Simulation summary

At the r2SCAN on r2SCAN+rVV10 geometries level, a free-standing (100) film of 8 cation layers cut from anatase (I41/amd) TiO2 (2×1 cell, with 2 × (O replaced by 2 Cl) on each face per 72 Å² cell) (remark: not checked against measurements; these methods wrongly put other TiO2 phases below rutile) shows an energy with respect to rutile-structured (P42/mnm) bulk and isolated gas-phase HCl and H₂O at 0 K of 37.8 meV per cation and an energy of the bulk counterpart above bulk rutile (P42/mnm) of -42.5 meV per cation.